At the optB88-vdW//rev-vdW-DF2 level, V8C7 (space group P4332, No. 212) (remark: not checked against measurements) shows a Gibbs formation energy at 200 °C, harmonic phonons of -0.588 eV atom⁻¹, a Gibbs formation energy at 300 °C, harmonic phonons of -0.582 eV atom⁻¹ and a Gibbs formation energy at 400 °C, harmonic phonons of -0.577 eV atom⁻¹.

According to scalar-relativistic Hartree-Fock, a single gas-phase pair of neutral Zr and Ag atoms (lowest-energy spin-unrestricted solution found) (remark: unlike r2SCAN's) has a net number of unpaired electrons at 0.3 Å of 3, a net number of unpaired electrons at 0.45 Å of 3, a net number of unpaired electrons at 0.5 Å of 5 and a net number of unpaired electrons at 1.3 Å of 5.

According to r2SCAN+rVV10, the reaction Si2H6(g) → Si2H5* + H* (dissociative adsorption; Si2H5 goes to the Ge rest atom and H to the Ge adatom) at an adatom and the nearest rest atom (bare Ge and bare Ge) on clean Ge(111)-2×2 adatom surface (surface supercell of 1.66 nm²) has an interatomic distance of the newly created Si-Ge bond in the reaction product of 2.39 Å and an interatomic distance of the newly created H-Ge bond in the reaction product of 1.55 Å.

At the r2SCAN-D4//ωB97X-D3(BJ) level, the bimolecular gas-phase exchange VOCl3 + Al(CH3)3 → VO(CH3)Cl2 + Al(CH3)2Cl (remark: not checked against measurements) shows a ΔH_r(T = 298 K) of -43.0 kJ/mol.

At the r2SCAN-D4//ωB97X-D3(BJ) level, the gas-phase ion-pair formation e⁻ + SnMe2(NMe2) → SnMe2⁺ + NMe2⁻ + e⁻ (remark: not checked against measurements) shows a 0 K thermochemical threshold energy of 8.73 eV.

At the PBE0-D3(BJ)//ωB97X-D3(BJ) level, the gas-phase oxygen transfer Ru(C2H5)Cp(CO) + N2O → RuO(C2H5)Cp(CO) + N2 (remark: the same calculation in ωB97M-V missed its lab check on activation energies; one step's saddle wasn't found in DFT) shows a relative enthalpy of the triplet transition state for step 1 of 2 at 298 K (separated reactants = 0) of 157.1 kJ/mol.

At the LDA level, Gd-doped polar orthorhombic Hf0.5Zr0.5O2 (Pca2₁) with Gd on 6.25% of cation sites and charge-compensating vacancies on 1.56% of O sites (in-plane cell vectors of the polar phase's (111) plane scaled by +1% biaxial strain, own orientation of lowest energy, one special quasi-random Hf15Zr15Gd2O63 cell) (remark: not checked against measurements) shows a smallest pseudocubic lattice constant of 5.038 Å, an intermediate pseudo-cubic cell parameter of 5.065 Å and a max(a_pc, b_pc, c_pc) of 5.228 Å.

At the transition-state theory on HSE06-D3(BJ)//r2SCAN+rVV10 level, the reaction Hf(NMe2)4 → HfC8H24N4(H)* (in which the surface's O-H bond parts, with what it took from the surface in brackets; Hf(NMe2)4 = tetrakis(dimethylamido)hafnium) at a full inhibitor layer of 1,2,4-triazole (bound by triazole + OH* → C2H2N3* + H2O; 4.2 per nm²) on amorphous HfO2 with 6.7 OH/nm² (10 Pa gas pressure, 1.19 nm² cell) (remark: not checked against measurements; one patch of a glass that a learned potential made; the product can fall back, so it assumes a further step that takes 1 s; with estimated vibrations) shows a log10(net TOF / s⁻¹) at 150 °C, without competing reactions of 0.7, a log10(net TOF / s⁻¹) at 250 °C, without competing reactions of -3.4 and a log10(net TOF / s⁻¹) at 350 °C, without competing reactions of -6.2.